Within r2SCAN, BaRh3Si2 [Imma] is found to have an electric field gradient V$_{zz}$ at Ba of 22.6 ×10²¹ V/m², an asymmetry parameter of the electric field gradient at Ba of 0.09, a Ba quadrupolar coupling constant C$_{Q}$ (absolute value) of 129 MHz, a highest NQR transition frequency for Ba of 64.4 MHz, an electric field gradient V$_{zz}$ at Si of -3.08 ×10²¹ V/m² and an asymmetry parameter of the electric field gradient at Si of 0.71.
BaSr2Al2Sn2 [Immm] was studied in r2SCAN, where its Fermi-level density of states equals 0.30 per eV per atom.